CaCu2F8 (I422) by r2SCAN shifted to the HSE06 gap → long-wavelength refractive index 1.63, ε_∞ 2.66, index of refraction n for 589 nm light 1.67, birefringence in the long-wavelength limit 0.133, birefringence (λ = 589 nm) 0.148, Abbe no. 22
AuAlS₂ (#13) by r²SCAN → CBM effective mass 0.30 m_e
CsNaSrCl₄ (#11) by r2SCAN+rVV10 shifted to the HSE06 gap → refractive index along the b axis at 589 nm 1.61, n(589 nm) at 18° from the a axis 1.62, principal index of refraction at λ = 589 nm with vibration direction 28° from c 1.63
Ga3Sn (I4/mmm) by r²SCAN → average interband ε₂ between 800 and 2500 nm 45